Computed values

r2SCAN+rVV10 with HSE06 band edges gives β-Zr2N2S (10-10)/hexagonal MoTe2 (0001), fit 2 a hole barrier from Zr2N2S into MoTe2 of -0.416 eV and an electron barrier from MoTe2 into Zr2N2S of -0.194 eV.
r2SCAN+rVV10 predicts that Pm-3m Fe4N(100) on P63/mmc Pm(0001) has a work of interfacial separation of 3.08 J/m^2, a d_min (film–substrate) of 2.74 angstrom and a Φ(Fe4N) − Φ(Pm) of 1.16 eV.
r2SCAN+rVV10 with HSE06 band edges gives tetragonal BiOF (001)/hexagonal MoTe2 (0001) a hole barrier from BiOF into MoTe2 of -2.36 eV and an electron barrier from MoTe2 into BiOF of 0.637 eV.
r2SCAN+rVV10 predicts that a bilayer with Mo0.75W0.25Te2 on top of PtSeS has an adhesion energy of 16.1 meV Å⁻², a d_int of 3.56 angstrom and an interlayer dipole step of -0.218 eV.
r2SCAN+rVV10 with HSE06 band edges predicts that HfN (100)/1L ZrS2 (remark: the sheet didn't stay whole; this method failed a lab check: a barrier's change between two contacts, against spectra) has an n-type Schottky barrier height of 0.312 eV and a p-type Schottky barrier height of 1.67 eV.
r2SCAN+rVV10 with HSE06 band edges predicts that orthorhombic Mg2SiO4 (101)/cubic MgAl2O4 (100), fit 2 has a hole barrier from Mg2SiO4 into MgAl2O4 of 0.475 eV and an electron barrier from MgAl2O4 into Mg2SiO4 of -0.0136 eV.
r2SCAN with HSE06 band edges predicts that the Sc3Mg/ZrO2 interface (remark: a learned potential made the glass; doubtful) has a p-type Schottky barrier height of 4.36 eV.
r2SCAN+rVV10 with HSE06 band edges gives a C15 MgCu2 (110) contact to rhombohedral RbSmO2 (10-14) (remark: this method failed a lab check: a barrier's change between two metals on one substrate; 4f levels left out) an n-type Schottky barrier height of 1.03 eV and a p-type Schottky barrier height of 3.85 eV.
r2SCAN+rVV10 predicts that the cubic TiRu (100)/cubic SnTe (100) interface, fit 3 (remark: this method failed a lab check: work of separation) has a work of interfacial separation of 2.88 J/m^2.
r2SCAN+rVV10 with HSE06 band edges gives α-Ge3N4 (10-10)/hexagonal InGaO3 (0001) a hole barrier from Ge3N4 into InGaO3 of 1.12 eV and an electron barrier from InGaO3 into Ge3N4 of 1.64 eV.
r2SCAN+rVV10 with HSE06 band edges predicts that LaAlO3 (11−20) with a Pb (111) overlayer has an n-type Schottky barrier height of 1.49 eV.
r2SCAN predicts that a (2 1 0) slab of BaTaO3 in Pm-3m, cubic has a vacuum work function of 2.1 eV.
r2SCAN+rVV10 predicts that F-43m GaSb(110) on P2/c ScNbO4(110) has a work of interfacial separation of 0.429 J/m^2, a d_min (film–substrate) of 1.89 angstrom and a dipole potential step across the interface of 0.654 eV.
r2SCAN+rVV10 with HSE06 band edges predicts that wurtz-stannite Cu2ZnSiS4 (010)/6H SiC (10-10) has a hole barrier from Cu2ZnSiS4 into SiC of 0.676 eV and an electron barrier from SiC into Cu2ZnSiS4 of 0.462 eV.
r2SCAN+rVV10 gives the tetragonal Ba4Sb2O (101)/tetragonal BaTe3 (101) interface, fit 2 a work of interfacial separation of 0.934 J/m^2, a d_min (film–substrate) of 2.85 angstrom and a dipole potential step across the interface of -1.55 eV.
r2SCAN+rVV10 gives I4/mcm Ta5Si3(110) on F-43m InAs(110) a d_min (film–substrate) of 2.56 angstrom and a dipole potential step across the interface of -0.258 eV.